Within DFT (r2SCAN), Zr₃ScC₄ (space group No. 13) is found to have an elastic constant (C44) of 149 GPa, an elastic constant (C55) of 149 GPa, an elastic constant (C66) of 143 GPa, an elastic constant (C15) of -7.2 GPa, an elastic constant (C25) of 7.1 GPa and an elastic constant (C35) of 1.4 GPa.
Within DFT (r2SCAN), NiSbSe (space group No. 198) is found to have an elastic constant (C11) of 179 GPa, an elastic constant (C12) of 53.5 GPa and an elastic constant (C44) of 47.3 GPa.
Ir₂ZrSi₂ (space group No. 129) was studied in DFT (r2SCAN), where its elastic constant (C11) equals 299 GPa, its elastic constant (C12) equals 161 GPa, its elastic constant (C13) equals 198 GPa, its elastic constant (C33) equals 302 GPa, its elastic constant (C44) equals 63.5 GPa and its elastic constant (C66) equals 93.9 GPa.
Within r2SCAN+U, V₄MgO₁₀ (space group No. 6) is found to have an elastic constant (C11) of 193 GPa, an elastic constant (C12) of 64.2 GPa, an elastic constant (C13) of 41.1 GPa, an elastic constant (C22) of 267 GPa, an elastic constant (C23) of 77.7 GPa and an elastic constant (C33) of 93.4 GPa.